Calculations on KTiPSe5 (C2/m) with r2SCAN with spin–orbit coupling (remark: The undoped crystal's own electrons and holes change the coefficient by 10 μV/K or more up to 10¹⁹ per cm³ at 900 K, and the second set's often at heavier doping and lower temperature too. Those values hang on the gap, and on giving electrons and holes the same relaxation time. r2SCAN usually makes a gap too narrow. HSE06 gives these bands a gap of 1.63 eV) yield a ratio of electrical conductivity to relaxation time along the highest-conductivity axis at 600 K without doping of 0.00075 ×10¹⁸ per Ω m s, a ratio of electrical conductivity to relaxation time along the highest-conductivity axis at 900 K without doping of 0.032 ×10¹⁸ per Ω m s, a second-largest eigenvalue of the σ/τ tensor at zero doping and 600 K of 0.00038 ×10¹⁸ per Ω m s, a second-largest eigenvalue of the σ/τ tensor at zero doping and 900 K of 0.014 ×10¹⁸ per Ω m s, a σ_3/τ (undoped, 600 K) of 0.00011 ×10¹⁸ per Ω m s and a σ_3/τ (undoped, 900 K) of 0.0046 ×10¹⁸ per Ω m s.